DFT results

hydroxylated α-Al<sub>2</sub>O<sub>3</sub>(0001) with 15.3 bridging OH per nm², reaction O-H* + Ge(NMe2)4 → O-Ge(NMe2)3* + HNMe2 (first ligand exchange), 1.37 nm² surface cell by r2SCAN+rVV10 -> calculated HOMO–LUMO gap of the thin slab before reaction (including surface states) 4.97 eV, calculated band gap of the thin slab after the reaction step (surface states included, any gas-phase product removed) 4.01 eV
α-cristobalite SiO2(101) with 4.9 single silanols per nm², reaction O-SiCl3* + N2H4 → O-SiCl2(NHNH2)* + HCl (co-reactant's ligand exchange; following O-H* + SiCl4 → O-SiCl3* + HCl; the grafted Si is bonded to one O of the surface), 1.63 nm² cell by r2SCAN+rVV10 -> calculated HOMO–LUMO gap of the thin slab before reaction (including surface states) 6.62 eV, calculated band gap of the thin slab after the reaction step (surface states included, any gas-phase product removed) 5.41 eV
bare In<sub>0.5</sub>Ga<sub>0.5</sub>As(110) slab, etch step *GaCl + HCl(g) → *GaCl-Cl + H (on 1 As), where Cl is shared with In (HCl splitting its H-Cl bond; once the site has reacted with 1 HCl), 1.46 nm² supercell by HSE06-D3(BJ)//r2SCAN+rVV10 (remark: its k-points omit Γ, so the gap may be too wide; the alloy is an ordered stand-in) -> calculated HOMO–LUMO gap of the thin slab before the step, including surface states 2.01 eV, slab valence band maximum (VBM) including surface states, relative to vacuum, before reaction -5.77 eV, slab conduction band minimum (CBM) including surface states, relative to vacuum, before reaction -3.76 eV, calculated thin-slab band gap including surface states with the products adsorbed 1.99 eV
Si<sub>0.5</sub>Ge<sub>0.5</sub>(100)-(2×1):Cl (one Cl per dimer atom), etch step (*GeCl)(*Si)2SiCl + Cl2(g) → (*Si)2SiCl2 + *GeCl2 (Cl2 breaking the Si-Ge dimer bond), initial d(Si–Cl) = 2.05 Å, d(Si–Si) = 2.34 and 2.36 Å, d(Si–Ge) = 2.47 Å at the reacting Si, 2.47 Å bond cleaved, 1.22 nm² supercell by HSE06-D3(BJ)//r2SCAN+rVV10 (remark: its k-points omit Γ, so the gap may be too wide; one random arrangement of the alloy) -> calculated HOMO–LUMO gap of the thin slab before the step, including surface states 1.89 eV, slab valence band maximum (VBM) including surface states, relative to vacuum, before reaction -6.56 eV, slab conduction band minimum (CBM) including surface states, relative to vacuum, before reaction -4.67 eV, calculated thin-slab band gap including surface states with the products adsorbed 1.97 eV
Si(111), with one H on each top Si atom, etch step (*Si)3Si(CH3) + H2O(g) → (*Si)2Si(CH3)(OH) + *SiH (H2O breaking the Si-Si back bond), 1.15 nm² cell by HSE06-D3(BJ)//r2SCAN+rVV10 (remark: its k-points omit Γ, so the gap may be too wide) -> calculated HOMO–LUMO gap of the thin slab before the step, including surface states 1.85 eV, slab valence band maximum (VBM) including surface states, relative to vacuum, before reaction -5.12 eV, slab conduction band minimum (CBM) including surface states, relative to vacuum, before reaction -3.27 eV, calculated E<sub>g</sub> of the thin slab at the TS, surface states included 1.53 eV, calculated thin-slab band gap including surface states with the products adsorbed 1.92 eV
pristine β-Ga<sub>2</sub>O<sub>3</sub>(010), etch step *OH + *OH → *O + H2O(g) (H2O forming from OH and a neighbouring OH; once the site has reacted with 2 HF), 1.37 nm² supercell by r2SCAN+rVV10 (remark: the saddle covers only a later part of the step; the surface is metastable, as it has a lower form) -> calculated E<sub>g</sub> of the thin slab at the TS, surface states included 1.86 eV
bare AlN (10-10) surface, reaction N2H4(g) → NH2* + NH2* (dissociative adsorption; NH2 goes to the Al atom and NH2 to the N atom) at two top atoms that face each other across a trough (bare Al and bare N), 1.23 nm² surface cell by r2SCAN+rVV10 (remark: its k-points omit Γ, so the gap may be too wide) -> calculated HOMO–LUMO gap of the thin slab before reaction (including surface states) 3.42 eV, calculated thin-slab E<sub>g</sub> at the TS including surface states 2.45 eV, calculated band gap of the thin slab with adsorbed products (surface states included) 2.20 eV
(-111) surface of monoclinic HfO<sub>2</sub>, hydroxylated with 2.3 terminal and 2.3 bridging OH per nm², reaction O-H* + SiH3Me → O-SiH2Me* + H2 (first ligand exchange), 1.31 nm² surface cell by HSE06-D3(BJ)//r2SCAN+rVV10 -> calculated HOMO–LUMO gap of the thin slab before reaction (including surface states) 5.93 eV, highest occupied orbital energy E<sub>HOMO</sub> of the unreacted slab (vacuum level at zero) -7.75 eV, lowest unoccupied orbital energy of the unreacted slab on the vacuum scale -1.82 eV, calculated band gap of the thin slab after the reaction step (surface states included, any gas-phase product removed) 5.72 eV, top of the slab's occupied states referenced to vacuum after the step once any gaseous product has left -7.48 eV, slab ε<sub>LUMO</sub> referenced to the vacuum level (after the step, any evolved gas removed) -1.76 eV
Ge(100)(2×1) with two H atoms per dimer (one on each Ge), etch step F2(g) → F (on a further Ge) + F (on the site's own Ge), with none of the surface's bonds parted, though Ge-Ge is stretched to 3.0 Å (the first reaction of F2 near the Ge-Ge back bond of (*Ge)2(*GeH)GeH), 1.28 nm² supercell by r2SCAN+rVV10 (remark: its k-points omit Γ, so the gap may be too wide) -> calculated HOMO–LUMO gap of the thin slab before the step, including surface states 1.38 eV, calculated thin-slab band gap including surface states with the products adsorbed 0.29 eV
hydroxylated monoclinic ZrO<sub>2</sub>(-111) with terminal OH at 2.3, bridging OH at 2.3 and H<sub>2</sub>O at 2.3 per nm², etch step *Zr + *OH + HF(g) + HF(g) → *Zr-F + HF(g) + H2O(g) (HF turning OH into H2O, with a second HF as the proton's relay), 1.33 nm² supercell by HSE06-D3(BJ)//r2SCAN+rVV10 (remark: the saddle covers only a later part of the step) -> calculated E<sub>g</sub> of the thin slab at the TS, surface states included 5.55 eV
bare GaP(110) slab, etch step *PH2 + *PH → *P + PH3(g) (PH3 forming from PH2 and a neighbouring PH; once the site has reacted with 3 HF), 1.25 nm² supercell by r2SCAN+rVV10 (remark: its k-points omit Γ, so the gap may be too wide; the initial surface may have a lower form) -> calculated HOMO–LUMO gap of the thin slab before the step, including surface states 1.90 eV
β-Si<sub>3</sub>N<sub>4</sub>(10-10) with surface group densities of 4.5 nm⁻² for NH<sub>2</sub> and 4.5 nm⁻² for NH, etch step (*N)3SiF + HF(g) + H2O(g) → (*N)2SiF2 + *NH + H2O(g) (HF breaking the Si-N back bond, with H2O as the proton's relay), 1.32 nm² supercell by r2SCAN+rVV10 -> calculated HOMO–LUMO gap of the thin slab before the step, including surface states 4.27 eV, calculated band gap E<sub>g</sub> of the thin slab after reaction (surface states included, any gas-phase product removed) 4.19 eV